DFT results

Ti3Re2Pd in P4/mmm by r2SCAN, with independent particles → film extinction coefficient at 248 nm 3.48, thin-film refractive index (n) at λ = 248 nm 2.06
InCu2BS4 in I-42m by r²SCAN → density 4.58 g cm⁻³, E_hull (compound itself excluded from the hull) 20 meV/atom, cohesive energy (E_coh) 4.05 eV atom⁻¹
defect chalcopyrite In2HgTe4 by G0W0 with spin-orbit coupling → calculated E_gap 1.18 eV; vs lab value: band gap 0.86 eV (defect chalcopyrite (uncertain), 298 K)
PrGeH in Cmcm, temperature: 300, mass of: H, mass: 16.0 by Boltzmann equation in r2SCAN, with H's mass set to 16 → average phonon linewidth-to-frequency ratio at 300 K from the r2SCAN Boltzmann transport equation with the mass of one element modified 0.99 %, coherence fraction κ_C/(κ_P + κ_C) at 300 K from r2SCAN BTE calculations with one element's mass modified 1.35 %, 4-phonon to total scattering rate ratio τ_4ph⁻¹/τ_tot⁻¹ for heat-carrying modes with one element's mass rescaled (phonon BTE, r2SCAN, 300 K) 6.1 %, κ-weighted median phonon MFP at 300 K with mass substitution on one element (Boltzmann transport, r2SCAN meta-GGA) 29.9 nm
matlockite lead fluorochloride by r2SCAN+rVV10 → density 7.24 g cm⁻³, E_hull (compound itself excluded from the hull) -47 meV/atom, cohesive energy (E_coh) 3.86 eV atom⁻¹; vs lab value: density 7.05 g/cm³ (tetragonal, 298 K)
Ni2Co7 in P-31m by r²SCAN → heat of formation 0.01 eV atom⁻¹
Ti5N4 in I4/m by r²SCAN (remark: the magnetic order is undecided) → maximum magnetic moment on an individual atom 0.15 Bohr magnetons, J_s 0.00 T, abs(P(E_F)) 0.00 %, FM stabilisation energy against the most favourable competing order -2.8 meV per magnetic atom
RbY(SeO4)2 in P-3m1 by r2SCAN+rVV10 → heat of formation -1.71 eV atom⁻¹
CdMg2SeS2 in Cmc21 by r2SCAN+rVV10 → volume per atom 24.3 Å^3/atom
NaCl-type calcium monotelluride by AMSET without the carriers' screening of phonons (r2SCAN's bands fitted to HSE06's, with spin-orbit coupling) → μ_e (AMSET, 600 K) 23 cm²/(V s), peak n-type thermoelectric power factor S²σ at 600 K from AMSET 12.0 μW/(cm K²), S (AMSET, n_e = 10¹⁹ cm⁻³, T = 600 K) -371 μV K⁻¹, peak n-type ZT at 600 K with an assumed lattice thermal conductivity 0.48, second-best-axis μ_n at 600 K computed with AMSET 23 cm²/(V s), intrinsic electron–polar-phonon scattering rate at 600 K 208.7 per ps
Co4MnS8 in F-43m, temperature: 300, mass of: Mn, mass: 300.0 by Boltzmann equation in r2SCAN, with Mn's mass set to 300 → average phonon linewidth-to-frequency ratio at 300 K from the r2SCAN Boltzmann transport equation with the mass of one element modified 0.63 %, coherence fraction κ_C/(κ_P + κ_C) at 300 K from r2SCAN BTE calculations with one element's mass modified 1.23 %, 4-phonon to total scattering rate ratio τ_4ph⁻¹/τ_tot⁻¹ for heat-carrying modes with one element's mass rescaled (phonon BTE, r2SCAN, 300 K) 3.8 %, κ-weighted median phonon MFP at 300 K with mass substitution on one element (Boltzmann transport, r2SCAN meta-GGA) 116.0 nm
Nb2Ca3O8 in C2/m by r2SCAN+rVV10 → heat of formation -3.16 eV atom⁻¹